{"compound": "magnesium mercury telluride (Mg₂HgTe₃)", "space_group": "Cc", "system": "wavelength: 355, thickness: 2000, diameter: 80, bias: 5, gap: HSE06, bands: semilocal, electron mobility: 380", "method": "AMSET (on r2SCAN's bands)", "remark": "with an input set by hand", "hole mobility in the photodiode [cm²/(V s)]": 17.0}
{"compound": "PdTeI₂", "space_group": "P1̄", "system": "wavelength: 850, thickness: 800, diameter: 10, bias: 2.8, gap: HSE06, bands: hse06, hole mobility: 4.9", "method": "a device simulation on DFT inputs", "remark": "with an input set by hand", "hole mobility in the photodiode [cm²/(V s)]": 4.9}
{"compound": "HfSi₂O₆", "space_group": "C2/c", "system": "wavelength: 248, thickness: 2000, diameter: 80, bias: 5, gap: HSE06, bands: semilocal, hole mobility: 29", "method": "a device simulation on DFT inputs", "remark": "with an input set by hand", "hole mobility in the photodiode [cm²/(V s)]": 29.0}
{"compound": "sodium silver oxide (NaAg₃O₂)", "space_group": "Ibam", "system": "wavelength: 355, thickness: 2000, diameter: 50, bias: 3, gap: HSE06, bands: semilocal, hole mobility: 1", "method": "a device simulation on DFT inputs", "remark": "with an input set by hand", "hole mobility in the photodiode [cm²/(V s)]": 1.0}
{"compound": "B1 BaTe", "system": "wavelength: 248, thickness: 2000, diameter: 80, bias: 5, gap: HSE06, bands: semilocal, electron mobility: 30, permittivity: 13", "method": "AMSET (on r2SCAN's bands)", "remark": "with an input set by hand", "hole mobility in the photodiode [cm²/(V s)]": 15.3}
{"compound": "Li₂SiO₃", "space_group": "Cmc2₁", "system": "wavelength: 193, thickness: 2000, diameter: 50, bias: 3, gap: HSE06, bands: semilocal, hole mobility: 1", "method": "a device simulation on DFT inputs", "remark": "with an input set by hand", "hole mobility in the photodiode [cm²/(V s)]": 1.0}
{"compound": "magnesium mercury zinc sulfide (MgHgZn₂S₄)", "space_group": "I4̄2m", "system": "wavelength: 355, thickness: 2000, diameter: 50, bias: 3, gap: HSE06, bands: semilocal, hole mobility: 130", "method": "a device simulation on DFT inputs", "remark": "with an input set by hand", "hole mobility in the photodiode [cm²/(V s)]": 130.0}
{"compound": "BaGe4O9", "space_group": "P321", "system": "wavelength: 193, thickness: 2000, diameter: 50, bias: 3, gap: HSE06, bands: semilocal, electron mobility: 66", "method": "AMSET (on r2SCAN's bands)", "remark": "with an input set by hand", "hole mobility in the photodiode [cm²/(V s)]": 1.0}
{"compound": "CdIn₂GeN₄", "space_group": "I4̄2m", "system": "wavelength: 850, thickness: 1200, diameter: 5, bias: 3.4, gap: HSE06, bands: hse06, hole mobility: 7", "method": "a device simulation on DFT inputs", "remark": "with an input set by hand", "hole mobility in the photodiode [cm²/(V s)]": 7.0}
{"compound": "zinc vanadium nitride (Zn₂VN₃)", "space_group": "Cmc2₁", "system": "wavelength: 405, thickness: 400, diameter: 20, bias: 0.8, gap: HSE06, bands: semilocal, electron mobility: 15", "method": "AMSET (on r2SCAN's bands)", "remark": "with an input set by hand", "hole mobility in the photodiode [cm²/(V s)]": 60.0}
{"compound": "ilmenite MgSnO₃", "system": "wavelength: 213, thickness: 1200, diameter: 40, bias: 3, gap: HSE06, bands: semilocal, electron mobility: 85", "method": "AMSET (on r2SCAN's bands)", "remark": "with an input set by hand", "hole mobility in the photodiode [cm²/(V s)]": 8.8}
{"compound": "YBiSe3", "space_group": "R3m", "system": "wavelength: 850, thickness: 1500, diameter: 30, bias: 3, gap: HSE06, bands: hse06, hole mobility: 10, shift: 0.45", "method": "a device simulation on DFT inputs", "remark": "with an input set by hand", "hole mobility in the photodiode [cm²/(V s)]": 10.0}
{"compound": "orthorhombic MgSiN₂", "space_group": "Pna2₁", "system": "wavelength: 248, thickness: 2000, diameter: 80, bias: 5, gap: HSE06, bands: semilocal, hole mobility: 5", "method": "a device simulation on DFT inputs", "remark": "with an input set by hand", "hole mobility in the photodiode [cm²/(V s)]": 5.0}
{"compound": "radium nickel sulfide (RaNiS₂)", "space_group": "Cmcm", "system": "wavelength: 430, thickness: 400, diameter: 20, bias: 0.8, gap: HSE06, bands: semilocal, electron mobility: 26", "method": "AMSET (on r2SCAN+U's bands)", "remark": "with an input set by hand", "hole mobility in the photodiode [cm²/(V s)]": 1.4}